Calculated properties

| Crystal | Space group | Theory | Result |
|---|---|---|---|
| Rb2LiRuCl6 | No. 164 | r²SCAN+rVV10 | energy above hull 0.0 meV/atom; cohesive energy 3.52 eV/atom; density 3.34 g/cm³ |
| TaNbMo14 | Cmmm | r2SCAN | mean Bader charge (Ta) 0.60 e; mean Bader charge (Nb) 0.69 e; mean Bader charge (Mo) -0.09 e |